Computed values

Calculations on Nb at the Σ11 (113)[1-10] STGB in bcc Mo (Γ = 1/0.99 atoms/nm²) with DFT-r2SCAN (remark: this method missed its lab check) yield a lowest segregation energy, referenced to a substitutional site in bulk Mo (negative values favour segregation) of -0.57 eV.